Calculated properties

Within PBE, trigonal SbPbAsO₆ (P312) is found to have a lowest optical-branch frequency at the BZ center (negative for an imaginary mode) of 72.94 cm-1.

Within PBEsol, monoclinic Ni₅Pd (P2/m) is found to have a lowest optical-branch frequency at the BZ center (negative for an imaginary mode) of 103.4 cm-1.